Computed values

formula & space group & system & method & remark & result \\
\hline
VAsCl & P3m1 & - & PBE+D2 & - & computed band-gap energy 0.0 eV \\
titanium iridium oxide TiIr3O8 & Cmmm & +1% strain applied along the [001] axis & SevenNet-0 (machine-learned potential) & - & strain energy per atom 0.688 meV atom⁻¹; uniaxial stress σ (positive in tension) 2.014 GPa \\
copper gallium aluminum sulfide Cu2GaAlS4 & I-4 & - & MACE-MPA-0+D3(BJ) (machine-learned potential) & - & volume 18 Å³ per atom \\
CrFePtPd & Pmm2 & +2.25% shear strain between [001] and [010] & PBEsol & - & mean density of states in a window of roughly ±0.4 eV centred on EF 0.951 states/eV per atom; maximum local spin moment 2.813 μB; strain energy per atom 2.995 meV atom⁻¹; shear stress τ 3.160 GPa \\
tantalum tungsten carbide TaWC2 & P-3m1 & - & PBEsol & - & computed band-gap energy 0.0 eV \\
In2Al2N3As & Cm & -1.2% uniaxial strain along [010] & PBEsol & - & a-axis length 11.30 Å; length of lattice vector b 3.478 Å; c 6.254 Å; density ρ 5.464 g/cm3; average nearest-neighbor distance 2.026 Å; d_min(Al–first shell) 1.872 Å \\
Mg-Zn compound MgZn & P-6m2 & biaxially strained by -0.75% in the (0001) plane & PET-MAD-S 1.6 (machine-learned potential) & - & strain energy per atom 0.669 meV atom⁻¹; average in-plane stress (tensile positive) -0.802 GPa \\
Ni4GeSi3 & R3 & - & PET-OMat-S (machine-learned potential) & - & volume 12 Å³ per atom \\
aluminum niobium nitride Al3Nb3N8 & P-6 & - & SevenNet-l3i5 (machine-learned potential) & - & lowest optical phonon frequency at Γ (imaginary shown as negative) 60.79 cm^-1 \\
In2GaP2Sb & P3m1 & - & LDA & doubtful: the gap is so narrow that the bands may be crossed or inverted & computed minimum vertical band gap 0.017 eV \\
TaWSe4 & P-6m2 & - & PBE+D3(BJ) & - & volume 21 Å³ per atom \\
La2SiGeO7 & Cm & - & PBEsol & - & computed band-gap energy 4.3 eV \\